PBEsol run on Co2FeIn2NiZr4 (Amm2, #38) finished: calculated bandgap = 0.0 eV
r2SCAN run on AlAs2B(11-20) surface (R3m, #160), d_slab = 3.7 Å finished: IP = 5.7 eV
r2SCAN run on hexagonal tungsten disilicide(0001) surface, d_slab = 11.0 Å finished: mean distance to the closest neighbouring atom = 2.495 Å, extent of the slab's atomic coordinates along the surface normal = 8.939 Å, min. internuclear distance = 2.431 Å
r2SCAN run on Al4AsP2Sb (R3m, #160), Se_{Sb}, 1 of 4 replaced finished: calculated largest energy gap near the Fermi level = 0.880 eV, calculated energy gap between occupied and unoccupied states = 0.000 eV
PBE run on Al3GaO6 (aluminum gallium oxide) (R3, #146), Zn_{Ga}, 1 of 4 replaced finished: total spin magnetic moment of the cell = 1 Bohr magnetons, maximum local spin moment = 0.114 Bohr magnetons
MACE-MPA-0 (machine-learned potential) run on CdHgTe2 (cadmium mercury telluride) (R3m, #160), neutral Vac_{Hg}, relative to the pure elements, supercell of 28 atoms finished: defect formation energy = 0.8 eV
PBE run on cubic zinc telluride(110) surface, d_slab = 19.7 Å finished: calculated bandgap = 1.4 eV [experimental value: bulk ZnTe (F-43m): band gap = 2.26 eV (bulk)]
PBEsol run on L10 CuNi, Zn_{Cu}, 1 of 16 replaced (remark: doubtful) finished: average DOS within approximately ±0.4 eV of the Fermi level = 1.079 states/eV per atom
LDA run on indium monosulfide (InS) (P6_3/mmc, #194), Cd_{In}, 1 of 16 replaced (remark: doubtful: the moment doesn't fit the electron count, so bands are partly filled on this k-mesh) finished: total spin magnetic moment of the cell = 0.554 Bohr magnetons, maximum local spin moment = 0.051 Bohr magnetons
PBEsol run on AsGa2N(11-20) surface (R3m, #160), d_slab = 3.6 Å finished: E_surf = 0.3 J/m^2
PET-MAD-S 1.6 (machine-learned potential) run on KSrNbPO6 (F-43m), neutral H interstitial, 40-atom cell, from the pure elements finished: defect formation energy = 1.8 eV
LDA run on Cd3S4Se2Zn3 (P3m1, #156) finished: hole effective mass (harmonic mean over directions) = 0.283 mₑ